With r²SCAN+rVV10, we obtain for the reaction O-H* + RuCpEt(CO)2 → O-Ru(C5H5)(CO)2* + C2H6 (RuCpEt(CO)2 = dicarbonyl(cyclopentadienyl)(ethyl)ruthenium) on a-HfO2 (6.7 OH/nm²) (A = 1.19 nm² per cell) (remark: one patch of a glass that a learned potential made) a length of the new Ru-O bond in the product of 2.10 angstrom.

Calculations on the reaction RuO4 → RuO3* + O* on native copper oxide modeled as Cu2O(100) with 5.6 bridging OH nm⁻² (A = 1.43 nm² per cell) with r²SCAN+rVV10 (remark: its electronic state is in doubt) yield a length of the new Ru-O bond in the product of 1.94 angstrom and a length of the new O-Cu bond in the product of 2.10 angstrom.

Calculations on the reaction O-H* + Ru(EtCp)(NC4H4) → O-Ru(EtCp)* + pyrrole (Ru(EtCp)(NC4H4) = (ethylcyclopentadienyl)(pyrrolyl)ruthenium) on a-TiO2 (4.1 OH/nm²) (A = 1.46 nm² per cell) with r²SCAN+rVV10 (remark: one patch of a glass that a learned potential made) yield a length of the new Ru-O bond in the product of 2.07 angstrom.

With r²SCAN+rVV10, we obtain for the reaction O-H* + RuCpEt(CO)2 → O-RuEt(CO)2* + CpH (RuCpEt(CO)2 = dicarbonyl(cyclopentadienyl)(ethyl)ruthenium) on a-SiO2 (4.1 OH/nm²) (A = 1.45 nm² per cell) (remark: one patch of a glass that a learned potential made; the reference surface relaxed to a lower form; the slab has a lower form) a length of the new Ru-O bond in the product of 2.01 angstrom.